Simulation summary

a-(SnO₂)₀.₆₈₈(SiO₂)₀.₂₇₁(Ga₂O₃)₀.₀₄₂ was studied in r²SCAN+rVV10 (remark: a learned potential made the glass), where its density ρ equals 5.355 g cm⁻³, its elastic modulus (E) equals 104 GPa, its average cation coordination number equals 5.24, its bond length averaged over all bonds equals 1.968 Å and its E_form equals -2.03 eV/atom.
Within r²SCAN+rVV10, a-(SnO₂)₀.₇₃₄(Ga₂O₃)₀.₂₂₂(In₂O₃)₀.₀₄₄ (remark: a learned potential made the glass) is found to have a density ρ of 6.190 g cm⁻³, an elastic modulus (E) of 130 GPa, an average cation coordination number of 5.41, a bond length averaged over all bonds of 2.023 Å and an E_form of -1.82 eV/atom.
Within r²SCAN+rVV10, a-Si₀.₆₁B₀.₃₄Al₀.₀₅O₁.₃₅₈N₀.₂₉₈ (remark: a learned potential made the glass) is found to have a density ρ of 2.198 g cm⁻³, an elastic modulus (E) of 65.7 GPa, an average cation coordination number of 3.60, a bond length averaged over all bonds of 1.580 Å and an E_form of -2.43 eV/atom.
a-Hf₀.₆₅Zr₀.₃₅ON₀.₆₆₇ was studied in r²SCAN+rVV10 (remark: a learned potential made the glass), where its density ρ equals 8.419 g cm⁻³, its elastic modulus (E) equals 159 GPa, its average cation coordination number equals 6.05, its bond length averaged over all bonds equals 2.143 Å and its E_form equals -2.85 eV/atom.
Within r²SCAN+rVV10, a-Si₂₅Se₇₅ (at.%) (remark: a learned potential made the glass) is found to have a density ρ of 3.528 g cm⁻³, an elastic modulus (E) of 11.1 GPa, a mean coordination number of 2.50, a bond length averaged over all bonds of 2.305 Å and an E_form of -0.289 eV/atom.
Within r²SCAN+rVV10, a-(Al₂O₃)₀.₂₄₈(P₂O₅)₀.₂(SiO₂)₀.₄(B₂O₃)₀.₁₅₂ (remark: a learned potential made the glass) is found to have a density ρ of 2.329 g cm⁻³, an elastic modulus (E) of 61.3 GPa, an average cation coordination number of 3.88, a bond length averaged over all bonds of 1.604 Å and an E_form of -2.80 eV/atom.
Within r²SCAN+rVV10, a-(TiO₂)₀.₄₃₄(Al₂O₃)₀.₂₀₅(HfO₂)₀.₃₆₁ (remark: a learned potential made the glass) is found to have a density ρ of 5.589 g cm⁻³, an elastic modulus (E) of 139 GPa, an average cation coordination number of 5.51, a bond length averaged over all bonds of 1.964 Å and an E_form of -3.40 eV/atom.
a-Ge₃₈Te₃₉Se₂₃ (at.%) was studied in r²SCAN+rVV10 (remark: a learned potential made the glass), where its density ρ equals 5.048 g cm⁻³, its elastic modulus (E) equals 21.4 GPa, its mean coordination number equals 2.78, its bond length averaged over all bonds equals 2.569 Å and its E_form equals -0.0325 eV/atom.
a-Ge₄₈As₅Se₂₂S₂₅ (at.%) was studied in r²SCAN+rVV10 (remark: a learned potential made the glass), where its density ρ equals 4.222 g cm⁻³, its elastic modulus (E) equals 33.6 GPa, its mean coordination number equals 3.01, its bond length averaged over all bonds equals 2.403 Å and its E_form equals -0.129 eV/atom.
Within a learned potential, a-Ga₁₁Ge₈Sb₁₃Se₆₈ (at.%) is found to have a density ρ of 4.645 g cm⁻³, an atomic number density of 33.70 atoms/nm³ and a mean coordination number of 2.642.
Within r²SCAN+rVV10, amorphous zinc silicon indium magnesium oxide (Si/(Zn+Si+In+Mg) = 0.19, In/(Zn+Si+In+Mg) = 0.18, Mg/(Zn+Si+In+Mg) = 0.17) (remark: a learned potential made the glass) is found to have a density ρ of 4.779 g cm⁻³, an elastic modulus (E) of 95.7 GPa, an average cation coordination number of 4.52, a bond length averaged over all bonds of 1.974 Å and an E_form of -2.16 eV/atom.
Within r²SCAN+rVV10, a-Si₁₁Te₅₇S₃₂ (at.%) (remark: a learned potential made the glass) is found to have a density ρ of 4.418 g cm⁻³, an elastic modulus (E) of 17.5 GPa, a mean coordination number of 2.39, a bond length averaged over all bonds of 2.526 Å and an E_form of -0.125 eV/atom.
Co₅₁Fe₁₁Si₁₃P₂₅ amorphous alloy (at.%) was studied in DFT-r2SCAN (remark: a learned potential made the glass), where its density ρ equals 7.084 g cm⁻³, its mean coordination number equals 10.9, its bond length averaged over all bonds equals 2.458 Å and its E_form equals -0.242 eV/atom.
a-(In₂O₃)₀.₂₇₉(SnO₂)₀.₅₂₉(Al₂O₃)₀.₁₉₁ was studied in r²SCAN+rVV10 (remark: a learned potential made the glass), where its density ρ equals 5.927 g cm⁻³, its elastic modulus (E) equals 123 GPa, its average cation coordination number equals 5.48, its bond length averaged over all bonds equals 2.045 Å and its E_form equals -2.12 eV/atom.
a-(B₂O₃)₀.₅₃₈(SiO₂)₀.₄₆₂ was studied in r²SCAN+rVV10 (remark: a learned potential made the glass), where its density ρ equals 1.956 g cm⁻³, its elastic modulus (E) equals 32.4 GPa, its average cation coordination number equals 3.30, its bond length averaged over all bonds equals 1.458 Å and its E_form equals -2.66 eV/atom.
a-(SiO₂)₀.₉₃(MgO)₀.₀₇ was studied in r²SCAN+rVV10 (remark: a learned potential made the glass), where its density ρ equals 2.239 g cm⁻³, its elastic modulus (E) equals 70.3 GPa, its average cation coordination number equals 4.02, its bond length averaged over all bonds equals 1.650 Å and its E_form equals -2.97 eV/atom.
amorphous Mo74N14Co12 was studied in DFT-r2SCAN (remark: a learned potential made the glass), where its density ρ equals 9.510 g cm⁻³, its mean coordination number equals 11.7, its bond length averaged over all bonds equals 2.736 Å and its E_form equals 0.129 eV/atom.
a-(ZrO₂)₀.₅₇₉(SiO₂)₀.₃₂₈(Al₂O₃)₀.₀₉₃ was studied in r²SCAN+rVV10 (remark: a learned potential made the glass), where its density ρ equals 4.199 g cm⁻³, its elastic modulus (E) equals 110 GPa, its average cation coordination number equals 5.28, its bond length averaged over all bonds equals 1.961 Å and its E_form equals -3.34 eV/atom.
Within r²SCAN+rVV10, a-(ZrO₂)₀.₇₃₄(Ta₂O₅)₀.₁₉(Nb₂O₅)₀.₀₇₆ (remark: a learned potential made the glass) is found to have a density ρ of 6.207 g cm⁻³, an elastic modulus (E) of 116 GPa, an average cation coordination number of 6.23, a bond length averaged over all bonds of 2.072 Å and an E_form of -3.35 eV/atom.
a-(SnO₂)₀.₈₂₁(SiO₂)₀.₁₅₄(In₂O₃)₀.₀₂₆ was studied in r²SCAN+rVV10 (remark: a learned potential made the glass), where its density ρ equals 5.954 g cm⁻³, its elastic modulus (E) equals 119 GPa, its average cation coordination number equals 5.60, its bond length averaged over all bonds equals 2.025 Å and its E_form equals -1.90 eV/atom.
Within r²SCAN+rVV10, amorphous Hf91Si9 oxynitride with 18% N (remark: a learned potential made the glass) is found to have a density ρ of 9.097 g cm⁻³, an elastic modulus (E) of 153 GPa, an average cation coordination number of 6.00, a bond length averaged over all bonds of 2.093 Å and an E_form of -3.26 eV/atom.
Within r²SCAN+rVV10, a-(SiO₂)₀.₈₅₇(Y₂O₃)₀.₁₄₃ (remark: a learned potential made the glass) is found to have a density ρ of 3.033 g cm⁻³, an elastic modulus (E) of 73.2 GPa, an average cation coordination number of 4.59, a bond length averaged over all bonds of 1.859 Å and an E_form of -3.17 eV/atom.
W₈₀Cu₁₅P₅ amorphous alloy (at.%) was studied in DFT-r2SCAN (remark: a learned potential made the glass), where its density ρ equals 16.95 g cm⁻³, its mean coordination number equals 12.5, its bond length averaged over all bonds equals 2.818 Å and its E_form equals 0.380 eV/atom.
Within r²SCAN+rVV10, a-(Ta₂O₅)₀.₁₅₆(TeO₂)₀.₈₄₄ (remark: a learned potential made the glass) is found to have a density ρ of 6.103 g cm⁻³, an elastic modulus (E) of 57.8 GPa, an average cation coordination number of 4.52, a bond length averaged over all bonds of 1.960 Å and an E_form of -1.67 eV/atom.